According to HSE06 on r2SCAN geometries, an O atom (bonded to 4 In; 2.30 Å from the defect) at an O vacancy holding one H (charge +1; as H on metal; the missing O was bonded to 4 In; nearest metals In at 1.9 Å, In at 2.2 Å, In at 2.2 Å, In at 2.7 Å and In at 3.4 Å) in amorphous In2O3 (remark: such values missed their lab check; a learned potential made the glass) has a C_Q(¹⁷O) of 2.21 MHz.
According to DFT-r2SCAN, an O atom (bonded to 3 In and 1 Zn; 3.34 Å from the defect) at an O vacancy with one H 2.6 Å away (charge -1; as H on metal; the missing O was bonded to 3 In; the metals nearest to the vacant site are In at 1.5 Å, In at 2.0 Å, In at 2.3 Å, Ga at 3.1 Å and Zn at 3.2 Å) in amorphous phase of In-Ga-Zn-O with 2:3:1 cation stoichiometry (remark: such values missed their lab check; a learned potential made the glass; metals trap two of the electrons, and in HSE06 such forms are almost never as stable as charge +1) has a C_Q(¹⁷O) of -2.29 MHz and an EFG tensor asymmetry of 0.42.
At the DFT-r2SCAN level, an O atom (bonded to 2 In, 1 Ga and 1 Zn at 1.96 to 2.34 Å) in amorphous phase of In-Ga-Zn-O with 3:2:1 cation stoichiometry (defect-free, quenched sample 6) (remark: such values missed their lab check; a learned potential made the glass; the sign means little, as η is near 1) shows a C_Q(¹⁷O) of 2.48 MHz and an EFG tensor asymmetry of 0.96.
At the HSE06 on r2SCAN geometries level, an O atom (bonded to 2 In and 2 Zn at 1.99 to 2.34 Å) in amorphous phase of In-Ga-Zn-O with 5:1:6 cation stoichiometry (defect-free, quenched sample 6) (remark: such values missed their lab check; a learned potential made the glass) shows a C_Q(¹⁷O) of -2.12 MHz.
According to HSE06 on r2SCAN geometries, an O atom (bonded to 3 Ga; 3.18 Å from the defect) at interstitial H (charge +1; as a hydroxyl; nearest metals Ga at 2.4 Å, Ga at 2.4 Å, Ga at 2.8 Å, Zn at 2.9 Å and Ga at 3.0 Å) in amorphous phase of In-Ga-Zn-O with 1:4:1 cation stoichiometry (remark: such values missed their lab check; a learned potential made the glass) has a C_Q(¹⁷O) of 5.56 MHz.
According to DFT-r2SCAN, an O atom (bonded to 4 Zn; 3.10 Å from the defect) at two interstitial H from a split H2 (charge 0; as one H on metal and a hydroxyl; the metals nearest to either H are Zn at 1.6 Å, Zn at 1.7 Å, In at 2.6 Å, Zn at 2.6 Å and In at 2.6 Å) in amorphous ternary oxide containing indium and zinc in a mole ratio of 2 to 1 (remark: such values missed their lab check; a learned potential made the glass) has a C_Q(¹⁷O) of 2.54 MHz and an EFG tensor asymmetry of 0.53.
According to LAK on r2SCAN geometries, an O atom (bonded to 1 In and 2 Ga; 3.82 Å from the defect) at interstitial H (charge -1; as H on metal; nearest metals Ga at 1.5 Å, Ga at 2.3 Å, Ga at 2.9 Å, Ga at 3.3 Å and In at 3.4 Å) in amorphous ternary oxide containing indium and gallium in a mole ratio of 1 to 5 (remark: such values missed their lab check; a learned potential made the glass; usually not the lowest form at this charge) has a C_Q(¹⁷O) of 5.67 MHz.
According to DFT-r2SCAN, an O atom (bonded to 4 Zn; 3.30 Å from the defect) at interstitial H (charge +1; as a hydroxyl; nearest metals Zn at 2.3 Å, Zn at 2.4 Å, Zn at 2.6 Å, Zn at 2.7 Å and Zn at 2.8 Å) in amorphous ternary oxide containing indium and zinc in a mole ratio of 1 to 5 (remark: such values missed their lab check; a learned potential made the glass; includes a lasting rearrangement of the glass) has a C_Q(¹⁷O) of -2.22 MHz and an EFG tensor asymmetry of 0.36.
According to LAK on r2SCAN geometries, an O atom (bonded to 1 In, 2 Ga and 1 Zn; 3.92 Å from the defect) at interstitial H (charge +1; as a hydroxyl; nearest metals Zn at 2.5 Å, Zn at 2.6 Å, In at 2.8 Å, In at 2.8 Å and In at 3.2 Å) in amorphous In-Ga-Zn oxide (In:Ga:Zn = 2:1:2) (remark: such values missed their lab check; a learned potential made the glass; includes a lasting rearrangement of the glass) has a C_Q(¹⁷O) of 1.99 MHz.
According to LAK on r2SCAN geometries, an O atom (bonded to 2 In, 1 Ga and 1 Zn; 3.04 Å from the defect) at an O vacancy with one H 3.6 Å away (charge -1; as H on metal; the missing O was bonded to 2 In, 1 Ga and 1 Zn; the metals nearest to the vacant site are Zn at 1.8 Å, In at 1.8 Å, Zn at 2.5 Å, In at 2.7 Å and In at 3.5 Å) in amorphous In-Ga-Zn oxide (In:Ga:Zn = 4:1:1) (remark: such values missed their lab check; a learned potential made the glass; it may ionize in a larger cell; metals trap two of the electrons, and in HSE06 such forms are almost never as stable as charge +1) has a C_Q(¹⁷O) of 2.10 MHz.
At the DFT-r2SCAN level, an O atom (neighbours Ga at 1.81 Å (which has 4 O), Ga at 1.90 Å (4 O), Zn at 1.93 Å (3 O); 2.77 Å from the defect) at an O vacancy holding one H (charge +1; as H on metal; the missing O was bonded to 2 Ga and 1 Zn; nearest metals Ga at 1.6 Å, Zn at 2.3 Å, Ga at 2.8 Å, Ga at 2.8 Å and Ga at 3.2 Å) in amorphous ternary oxide containing gallium and zinc in a mole ratio of 5 to 1 (remark: such values missed their lab check; a learned potential made the glass) shows a C_Q(¹⁷O) of 5.28 MHz and an EFG tensor asymmetry of 0.87.
According to DFT-r2SCAN, an O atom (bonded to 4 Zn; 2.79 Å from the defect) at an O vacancy with one H 2.1 Å away (charge -1; as H on metal; the missing O was bonded to 1 Ga and 2 Zn; the metals nearest to the vacant site are Ga at 1.5 Å, Zn at 1.6 Å, Zn at 1.9 Å, Ga at 3.3 Å and Zn at 3.4 Å) in amorphous phase of In-Ga-Zn-O with 1:1:4 cation stoichiometry (remark: such values missed their lab check; a learned potential made the glass; it may ionize in a larger cell; metals trap two of the electrons, and in HSE06 such forms are almost never as stable as charge +1) has a C_Q(¹⁷O) of 2.54 MHz and an EFG tensor asymmetry of 0.85.